Crystal  Symmetry  System  experiment  Method  Remark  Result
Sc4O2SbTe  No. 187  -  -  vdW-DF2  -  formation energy from the elements -1.80 eV/atom
MnNi2Ga  P4/mmm  -  MnNi2Ga (Fm-3m): saturation moment per atom 1.05 μB  r²SCAN  -  net magnetic moment μ 1.18 μB/atom
Rh3Ru  Pm-3m  on the lattice of Rh3Co  -  HISS  -  lowest zone-centre optic mode frequency (negative when imaginary) 161.0 cm-1
ordered Ba0.5Ca0.5Au  No. 123  -  -  GGA-PBEsol  doubtful  Fermi velocity averaged over the Fermi surface 4.831 10⁵ m/s
NbRu3  No. 194  -  -  r2SCAN+SOC  -  electronic DOS in a window of about ±0.2 eV centered on the Fermi energy 1.290 states/eV per atom
In2Sc5TiAg4  No. 139  -  -  SevenNet-0 (machine-learned potential)  doubtful: it relaxed to a cell whose proportions differ from the given one's by over 8%  volume per atom 20.8 Å³ per atom
NaCuMgSnSe4  No. 82  -  -  vdW-DF-C09  -  average electron effective mass 0.09 m_0
YNbO4  No. 13  +2.4% [100] uniaxial strain  unstrained YNbO4 (C2/c): optical gap 4.4 eV (luminescence excitation spectrum)  HISS  -  calculated band gap 5.86 eV
ScIn5N6  No. 156  -  -  GGA-PBEsol  -  bulk modulus B0 138 GPa
L12 Mn3Ge  No. 221  biaxially strained by +2% in the (001) plane  -  HSE  doubtful; without LO-TO splitting  highest Γ-point phonon frequency 224 cm-1
Cs2K2Mg4SbAs3  No. 107  (001) biaxial strain, ε∥ = +1.5%, ε⊥ = 0  -  GGA-PBEsol  -  lowest zone-centre optic mode frequency (negative when imaginary) 49.37 cm-1
ZrSi  Fm-3m  -  ZrSi (FeB type, Pnma): formation enthalpy -37 kcal/mol (298 K)  optPBE-vdW  -  formation energy from the elements -0.69 eV/atom
In4Al2NSb5  No. 6  -  -  r²SCAN  -  lowest zone-centre optic mode frequency (negative when imaginary) 32.44 cm-1
TiPdNiIn  F-43m  -  -  MACE-MPA-0 (machine-learned potential)  -  longitudinal wave velocity of the polycrystalline aggregate 4.354 km s⁻¹; transverse elastic wave velocity in the polycrystal 1.694 km s⁻¹; ΘD (elastic) 228.3 K
NiCu4  No. 87  biaxially strained by -1.2% in the (001) plane  -  PET-OMAD-S (machine-learned potential)  -  lowest zone-centre optic mode frequency (negative when imaginary) 167.9 cm-1
ZrMoC2  No. 160  -  -  GGA-PBEsol  -  lowest zone-centre optic mode frequency (negative when imaginary) 59.31 cm-1
RbHBrI  Pm  -  -  LDA  doubtful: it includes the strain energy of another functional's geometry  formation energy from the elements -1.11 eV/atom
Na3Tl2Br5  No. 12  -  -  GGA-PBEsol  doubtful  average electron effective mass 0.80 m_0
FeCoSn2Si2  No. 5  -  -  PET-OMat-S (machine-learned potential)  -  bulk modulus B0 124 GPa
In4AsPSb2  No. 82  +2% [001] uniaxial strain  -  Hartree-Fock  -  volume per atom 32.1 Å³ per atom
SrBiBS4  No. 12  -  -  LDA  -  volume per atom 21.6 Å³ per atom
AgPt3  No. 47  -  -  PET-OMAD-S (machine-learned potential)  -  G_Hill 52.71 GPa; Young's modulus (Voigt–Reuss–Hill average) 146.2 GPa; ν (Hill average) 0.387; longitudinal wave velocity of the polycrystalline aggregate 3.899 km s⁻¹; transverse elastic wave velocity in the polycrystal 1.676 km s⁻¹; ΘD (elastic) 226.9 K
BeZn3S4  No. 121  -  -  GGA-PBEsol  -  bulk modulus B0 84 GPa
SrSc2O4  No. 11  -  -  r²SCAN  -  average electron effective mass 1.41 m_0
InGaSTe2  No. 9  biaxially strained by -1.5% in the (001) plane  -  r2SCAN+D3(BJ)-ATM  without LO-TO splitting  highest Γ-point phonon frequency 375 cm-1
RbHS  No. 63  biaxially strained by -2% in the (001) plane  -  BEEF-vdW  -  strain energy Es 1.825 meV per atom; average in-plane normal stress (+ tensile, − compressive) -0.457 GPa
HfZr5Rh4Cu2  I4mm  -  -  HSE  -  calculated band gap 0.00 eV
TiMoCu  No. 129  (100) biaxial strain, ε∥ = +1.5%, ε⊥ = 0  -  GGA-PBEsol  -  λep 0.268; mean free path le of conduction electrons at 300 K 9.462 nm
B3N2P  No. 119  (110) biaxial strain, ε∥ = +1.5%, ε⊥ = 0  -  LDA (VWN)  -  calculated band gap 1.14 eV
SrPb5Te6  No. 12  biaxially strained by +1.5% in the (010) plane  -  r2SCAN+rVV10  -  strain energy Es 3.892 meV per atom; average in-plane normal stress (+ tensile, − compressive) 1.165 GPa
Ba2MgO3  No. 71  -  -  GGA-PBEsol  -  lowest zone-centre optic mode frequency (negative when imaginary) -218.6 cm-1; orientationally averaged electronic relative permittivity εr,∞ 4.456; isotropically averaged refractive index n(λ → ∞) 2.111
MnCdSe2  R-3m  -  -  GGA-PBEsol  without LO-TO splitting  highest Γ-point phonon frequency 297 cm-1